{"formula": "AlBeAsTe", "sg": "Pca2_1, No. 29", "xc": "r²SCAN+rVV10", "crystal density [g cm⁻³]": 4.39, "decomposition energy (negative if stable) [meV per atom]": 23, "cohesive energy Ec [eV atom⁻¹]": 3.81}
{"formula": "ZnCa2Ge3", "sg": "P6/mmm, No. 191", "xc": "r2SCAN meta-GGA", "crystal density [g cm⁻³]": 4.55, "decomposition energy (negative if stable) [meV per atom]": 72, "cohesive energy Ec [eV atom⁻¹]": 3.40, "D(EF) [per eV per atom]": 0.34}
{"formula": "U2CP", "sg": "R-3m, No. 166", "xc": "r2SCAN meta-GGA", "crystal density [g cm⁻³]": 11.22, "decomposition energy (negative if stable) [meV per atom]": 86, "cohesive energy Ec [eV atom⁻¹]": 6.20, "D(EF) [per eV per atom]": 0.47}
{"formula": "CrPuH8", "sg": "P4/nnc, No. 126", "xc": "r2SCAN meta-GGA", "crystal density [g cm⁻³]": 6.80, "decomposition energy (negative if stable) [meV per atom]": 133, "cohesive energy Ec [eV atom⁻¹]": 2.65}
{"formula": "RbAuCl2", "sg": "I-42m", "xc": "r²SCAN+rVV10", "crystal density [g cm⁻³]": 5.08, "decomposition energy (negative if stable) [meV per atom]": 36, "cohesive energy Ec [eV atom⁻¹]": 3.14}
{"formula": "PtMn2S3Cl2", "sg": "P-3m1, No. 164", "xc": "r²SCAN+rVV10", "crystal density [g cm⁻³]": 4.93, "decomposition energy (negative if stable) [meV per atom]": 16, "cohesive energy Ec [eV atom⁻¹]": 4.16}
{"formula": "PtNiF6", "sg": "R-3, No. 148", "xc": "r2SCAN meta-GGA", "crystal density [g cm⁻³]": 6.42, "decomposition energy (negative if stable) [meV per atom]": -86, "cohesive energy Ec [eV atom⁻¹]": 3.78, "experiment": "density = 6.35 g/cm³ (LiSbF6 type, powder)"}
{"formula": "AlTlRbF5", "sg": "Pmmm, No. 47", "xc": "r2SCAN meta-GGA", "crystal density [g cm⁻³]": 4.72, "decomposition energy (negative if stable) [meV per atom]": 0, "cohesive energy Ec [eV atom⁻¹]": 4.57}